Simulation summary

CsPbCl2Br (space group P4/mmm), +1.2% biaxial strain in the (100) plane | PBEsol+D3(BJ) | mean atomic volume: 37 Å^3/atom
Al₃CuNiCo (space group Cmcm) | PBEsol (remark: without LO-TO splitting) | maximum zone-center phonon frequency (no LO-TO splitting): 408 cm^-1
Sn3SeTe2 (space group P-3m1) | PBEsol (remark: doubtful: it includes the strain energy of another functional's geometry) | formation energy per atom: -0.3 eV/atom
Al₂GaYN₄ (space group Pmmm) | PBEsol (remark: doubtful) | hole effective mass (harmonic mean over directions): 0.702 m_e